DFT results

At the DD-r2SCANH level, orthorhombic Cs3TaO4 in Imm2 shows a calculated smallest direct gap of 6.439 eV.

At the rVV10 level, COSe in R3m (on the lattice of COS) shows a calculated smallest direct gap of 3.597 eV.

At the DFT-HSE06 level, Cu2HgSiSeS2Te in Cm shows a calculated smallest direct gap of 1.277 eV and a hole mass (harmonic mean over directions) of 0.718 m_e.

According to HSE06+D3, beta-acetonitrile (ethanenitrile) (uniaxially strained by +3% along [010]) has a calculated smallest direct gap of 8.392 eV, an energy relative to the unstrained cell of 0.071 meV/atom and a uniaxial stress, positive in tension of 0.366 GPa.

According to DFT-HSE06, Ba4Sn2SO7 in C2/m has a calculated smallest direct gap of 3.379 eV.

According to DFT-HSE06, orthorhombic Cs2Cu2ZrTe4 in C222 has a calculated smallest direct gap of 2.394 eV.

According to PBE0, cubic KYHfTiO6 in F-43m (at 4 GPa) has a calculated smallest direct gap of 4.569 eV.

According to DFT-HSE06, rhombohedral MgPb3SnS5 in R3m has a calculated smallest direct gap of 0.789 eV.

According to WC, tetragonal Na2BaSiSe4 in I-42m has a calculated smallest direct gap of 2.362 eV.

According to DFT-r2SCAN, Rb2PtBrCl2I in Amm2 has a calculated smallest direct gap of 1.645 eV.

At the r2SCAN+rVV10 level, β-trisilicon tetranitride in P63/m shows a calculated smallest direct gap of 5.171 eV. In experiments on Si3N4 (c (cubic), Fd-3m), the band gap is 4.8 eV.

At the DFT-HSE06 level, tetragonal ordered W0.75Mo0.25O3 in I4mm shows a calculated smallest direct gap of 1.480 eV.

At the DFT-PBEsol level, cubic lithium hexahydridoplatinate(IV) in Fm-3m shows a calculated smallest direct gap of 4.285 eV.

According to DFT-HSE06, monoclinic K2AcBiS4 in P2/m (at the lattice parameters of K2AcBiSe4) has a calculated smallest direct gap of 2.680 eV.

According to revM06, rhombohedral LaH2Br in R-3m has a calculated smallest direct gap of 5.436 eV.

According to M05-2X, monoclinic Cd3Zn4Te7 in Cm has a calculated smallest direct gap of 4.153 eV.